{"formula": "α-cristobalite SiO2(101) with 2.4 OSiMe3 and 2.4 OH per nm²", "case": "C atom (in a molecule with no bond to the surface; bonded to O and 2 C; one of 2 alike) of intact adsorbed acetylacetone (enol), coverage 0.61 per nm²", "xc": "HSE06 ΔSCF on r2SCAN+rVV10 geometries", "remark": "its lab check passed, but had no case like this; one of several forms of this termination; at best metastable, as a reacted form is lower", "C 1s XPS peak position on a binding-energy scale zeroed at the adsorbate-free surface's vacuum level and calibrated with one measured line [eV]": 292.62}
{"formula": "Ru(0001), with a quarter layer of O in hcp hollows (2×2)", "case": "C atom (bonded to 3 H, and to 3 Ru of the surface) of intact adsorbed CH3, coverage 0.99 per nm²", "xc": "r2SCAN ΔSCF on r2SCAN+rVV10 geometries", "C 1s binding energy (referenced to the Fermi level, calibrated to one measured line) [eV]": 283.85}